First-principles data

## CaF2 (Fm-3m), interstitial H next to interstitial H, charge 0, D3d symmetry, local vibrational mode: the 2nd highest of 3, mainly a rattling of the whole H2 molecule, 2-fold degenerate
HSE06 at r2SCAN's lattice results
harmonic wavenumber: 723 cm-1

## wurtzite gallium nitride, Li–Mn defect pair (LiGa–MnGa), charge 0, Cs symmetry, local vibrational mode: the highest of 7, mostly of atoms other than the defect's Li
PBEsol at r2SCAN's lattice results
harmonic wavenumber: 787 cm-1

## α-beryllium oxide, H–H defect pair (H(i)–H(i)), charge 0, C3v symmetry, local vibrational mode: the 2nd highest of 3, mainly a rattling of the whole H2 molecule, 2-fold degenerate
PBEsol at r2SCAN's lattice results
harmonic wavenumber: 1502 cm-1

## α-cristobalite SiO2(101) with 4.9 single silanols per nm², band of the Hf-O stretch of O bonded to Hf and In (mixed with the motion of the slab's own bonds; one mode per cell) at the reacting site after the step Hf-O-H* + InMe3 → Hf-O-InMe2* + CH4 (earlier: HfCl4 binds at O-H and loses Cl as HCl, then H2O replaces the grafted group's Cl with OH, releasing HCl (three times)), 1.6 nm² cell
DFT-PBEsol results
remark: such values missed their lab check in r2SCAN+rVV10; noisy force constants; the product may have lower forms; less sure, as it couples to atoms that were held
harmonic wavenumber: 659 cm-1

## β-Si3N4(0001) with surface densities of 6.0 nm⁻² for OH and 6.0 nm⁻² for NH, band of the antisymmetric Si-C stretch of CH3 bonded to Si (mixed with the rock of CH3 bonded to Si; one mode per cell) at the reacting site after the step O-H* + SiMe3(NMe2) → O-SiMe3* + HNMe2, cell area 1.5 nm²
DFT-PBEsol results
remark: such values missed their lab check in r2SCAN+rVV10; the product may have lower forms
harmonic wavenumber: 669 cm-1

## Al2O3(0001) (α phase, bare surface), band of the rock of CH3 bonded to Si (mixed with the antisymmetric Si-C stretch of CH3 bonded to Si; the 3rd highest in wavenumber of 4 such; one mode per cell) at the reacting site after the step SiMe3Cl → SiMe3* + Cl*, cell area 1.4 nm²
rev-vdW-DF2 results
remark: such values missed their lab check in r2SCAN+rVV10; other bonds also changed, which the equation doesn't show; the product may have lower forms
harmonic wavenumber: 733 cm-1

## aminated monoclinic HfO2(001), with 3.8 bridging NH2 and 3.8 bridging OH per nm², band of the Mo-O stretch of O bonded to Mo (one mode per cell) at the reacting site after the step N-H* + MoO2Cl2 → N-MoO2Cl* + HCl, 1.1 nm² cell
DFT-PBEsol results
remark: such values missed their lab check in r2SCAN+rVV10; the product may have lower forms
harmonic wavenumber: 999 cm-1

## 2H-tungsten disulfide (P63/mmc), Cl–H defect pair (Cl(S)–H(i)), 2H polytype, at the measured lattice, charge -1, Cs symmetry, local vibrational mode: the 2nd highest of 5
DFT (r2SCAN) results
harmonic wavenumber: 1344 cm-1
harmonic frequency with the defect's H replaced by D: 955 cm-1

## otherwise clean Si(111)-2×2 with adatoms, band of the bend of GeH bonded to three Si (mixed with the bend of SiH bonded to four Si; 2 modes per cell) at the reacting site before the step H* + H* → H2(g) (at an adatom and the nearest rest atom (Si-H and Ge-H)), cell area 1.5 nm²
DFT-PBEsol results
harmonic freq. (intensity-weighted avg.): 550 cm-1

## Mo(110)-(2×1)-O surface, 0.5 ML O in threefold hollows, band of the rock of CH3 bonded to Si (the highest in wavenumber of 3 such; 3 modes per cell) at the reacting site after the step SiMe3(NMe2) → SiMe3* + NMe2*, cell area 1.1 nm²
r2SCAN+rVV10 results
remark: such values missed their lab check in r2SCAN+rVV10; the product may have lower forms
harmonic freq. (intensity-weighted avg.): 843 cm-1
harmonic wavenumber after deuteration (H → D): 703 cm-1

## clean Rh(111), band of the in-plane vibration of H bonded to three Rh (the lower in wavenumber of 2 such; one mode per cell) at the reacting site after the step N2H4 → NHNH2* + H* (N2H4 dissociates at a bond to H), cell area 1.0 nm²
r2SCAN+rVV10 results
remark: such values missed their lab check in r2SCAN+rVV10; the product may have lower forms
harmonic wavenumber: 759 cm-1
harmonic wavenumber after deuteration (H → D): 537 cm-1

## Ru(0001), with a quarter layer of O in hcp hollows (2×2), band of the umbrella of CH3 bonded to C (mixed with the scissor of CH2 bonded to C and two Ru; 2 modes per cell) at the reacting site after the step ZnEt2 → ZnEt* + Et*, cell area 1.0 nm²
DFT-PBEsol results
remark: such values missed their lab check in r2SCAN+rVV10; the product may have lower forms
harmonic freq. (intensity-weighted avg.): 1338 cm-1

## 2H-MoS2 (P63/mmc), Cl on S's site next to N on S's site, 2H polytype, at the measured lattice, charge 0, C3v symmetry, local vibrational mode: the highest of 3, 2-fold degenerate
RPBE results
harmonic wavenumber: 576 cm-1

## cubic Y2O3 (Ia-3), Al on Y's site, charge 0, C2 symmetry, local vibrational mode: the only one found about its light atoms, mostly of atoms other than the defect's Al
HSE06 at r2SCAN's lattice results
remark: its lab check passed, but had no case like this; may lie within the host's longitudinal optical band
harmonic wavenumber: 631 cm-1

## cubic Sc2O3 (Ia-3), N on O's site next to a vacancy of O, charge +1, C1 symmetry, local vibrational mode: the only one, mainly a stretch of Sc-N
DFT (r2SCAN) results
remark: its lab check passed, but had no case like this
harmonic wavenumber: 757 cm-1
harmonic wavenumber after ¹⁴N → ¹⁵N isotopic substitution at the defect N atom: 741 cm-1

## otherwise clean Si0.25Ge0.75(001)-2×1, loss peak (mostly the Si-H stretch of SiH bonded to two Ge and Si) in the infrared difference spectrum (after less before, reacting groups only, field normal to the surface, 20 cm-1 line width) of the step H* + H* → H2(g) (at the two atoms of one dimer (Si-H and Si-H)), cell area 2.5 nm²
r2SCAN+rVV10 results
remark: the product may have lower forms
harmonic wavenumber: 2167 cm-1

## c-boron nitride, H–H defect pair (H(i)–H(i)), charge 0, C3v symmetry, local vibrational mode: the 3rd highest of 3, a bend or wag of H across its bond to B, 2-fold degenerate
RPBE at r2SCAN's lattice results
harmonic wavenumber: 1844 cm-1

## hydroxylated monoclinic ZrO2(001) (bridging OH density 7.5 nm⁻²), band of the Mo-O stretch of O bonded to Mo (one mode per cell) at the reacting site after the step O-H* + MoO2Cl2 → O-MoO2Cl* + HCl, cell area 1.1 nm²
r2SCAN+rVV10 results
remark: such values missed their lab check in r2SCAN+rVV10; the product may have lower forms
harmonic wavenumber: 996 cm-1
harmonic wavenumber after deuteration (H → D): 996 cm-1